Simulation summary

We ran LAK on r2SCAN geometries on a Ga atom (bonded to 4 O at 1.83 to 1.89 Å) in a-InGaZnO$_{4}$ (low density, 5.53 g/cc) (non-defective cell, melt-quench realization 2) (remark: such values missed their lab check; a learned potential made the glass) and found that its quadrupole coupling C_Q of ⁷¹Ga is -15.8 MHz.
When a C atom (in C6H16HfN2; bonded to 2 H, N and C; one of 2 alike) of the adsorbed product of the step O-Hf(NEtMe)3* + H → O-Hf(NEtMe)2* + HNEtMe (earlier: Hf(NEtMe)4 binds at O-H and loses NEtMe as HNEtMe) on hydroxylated α-cristobalite SiO$_{2}$(101) (single silanols, 4.9 OH/nm²) (adsorbed at a surface density of 0.61 × 10¹⁴ per cm²) is calculated with r2SCAN on r2SCAN+rVV10 geometries (remark: the product may have lower forms), the Bader charge of C (ground state) is 0.42 e, the Bader charge of C (with the core hole, counting its charge) is -0.74 e and the adsorbate's gain of Bader electrons with the core hole (which overstates the charge transfer) is 0.10.